Simulation summary

HSE12 predicts that Co₂Ni₄Pd₃(001) surface (space group #12) (11.0 Å film) (remark: doubtful: it includes the strain energy of another functional's geometry) has a surface formation energy of 1.24 J/m2.
MACE-MPA-0 (machine-learned potential) gives Al₂CuPtRu₂(010) surface (space group #65) (12.6 Å film) a surface formation energy of 2.26 J/m2.
MACE-MPA-0 (machine-learned potential) gives ClO₃ScSr₂(100) surface (space group #129) (10.2 Å film) a surface formation energy of 0.70 J/m2.
HISS gives CSiV₃(110) surface (space group #63) (8.6 Å film) (remark: doubtful: it includes the strain energy of another functional's geometry) a surface formation energy of 3.17 J/m2.
HSE06 predicts that Nb₂O₆Ta(101) surface (space group #136) (8.6 Å film) (remark: doubtful: it includes the strain energy of another functional's geometry) has a surface formation energy of 1.50 J/m2.
PBEsol predicts that AlHfNbO₆(100) surface (space group #102) (7.0 Å film) has a surface formation energy of 1.25 J/m2.
r2SCAN gives AlInSrTe₄(100) surface (space group #125) (12.4 Å film) a surface formation energy of 0.21 J/m2.
PBEsol predicts that AgCu(001) surface (space group #65) (6.9 Å film) has a surface formation energy of 1.42 J/m2.
PBEsol predicts that the (001) surface of Bi2SSe2 (space group Pnma) (17.3 Å film) has a surface formation energy of 0.32 J/m2.
r²SCAN+D3(BJ)-ATM gives the (010) surface of V2Ti2O7 (space group C2/m) (12.8 Å film) (remark: doubtful: it includes the strain energy of another functional's geometry) a surface formation energy of 1.35 J/m2.
MACE-MPA-0 (machine-learned potential) gives SnV₂(101) surface (space group #139) (6.1 Å film) a surface formation energy of 1.64 J/m2.
r2SCAN gives the (11-20) surface of PbMn2Cl6 (space group P-31m) (9.7 Å film) a surface formation energy of 0.25 J/m2.